DFT results

CaScSe2 in P4/nmm, #129, neutral V_{Se} (next to 5 Ca and 1 Sc), 32-atom cell, from the pure elements by rMS-RPBEl (remark: doubtful: it includes the strain energy of another functional's geometry) -> defect formation energy 3.93 eV
Sr2CaGa2Ge2 in Immm, (010) surface, 4.6 Å film by HSE06 -> computed Eg 0.00 eV
(001)-oriented A15 iron surface, 5.0 Å film by HSE06 -> workfunction 3.74 eV; vs observed: Fe (Im-3m): work function = 4.4 eV ((001) face, approximate value)
Ba4SbTe2Cl in I4/mmm, #139 by N12 -> computed direct band gap 0.698 eV